First-principles data

- molybdenum diffusion along the CSL heterointerface of Rh(111) and O-terminated low-quartz SiO2(0001), matched at 13:4 surface cells, rotated by 13.9°, SiO2 strained by -1.5% and -1.5%: GGA-PBEsol (remark: the same calculation in r2SCAN missed its lab check; an idealized interface; metastable, as the host can rebuild around the defect; not relaxed in its magnetic state) energy of the Mo interstitial/interstitialcy relative to the lowest-energy Mo configuration there 1.27 eV